Computed values

- Ni$_{2}$Pt [Immm], ε_[100] = -3%, uniaxial: PET-OMat-S (machine-learned potential) total energy per atom referenced to zero strain 9.778 meV atom⁻¹, uniaxial stress σ (positive in tension) -8.934 GPa
- NbO$_{6}$ScSr$_{2}$ [P4/mmm]: SevenNet-l3i5+D3(BJ) (machine-learned potential) minimum optical phonon frequency ω$_{min}$ at the Γ point (imaginary modes negative) -159.0 cm⁻¹
- FeLa$_{2}$O$_{6}$Sc [P4/mmm]: hybrid DFT (HSE06) highest spin magnetic moment among all atomic sites 2.878 μ_B
- zinc blende CdTe, ε_[001] = +3.6%, uniaxial: B3LYP+D3(BJ) calculated smallest direct gap 1.793 eV [experiment: unstrained CdTe (F-43m): band gap = 1.45 eV (bulk)]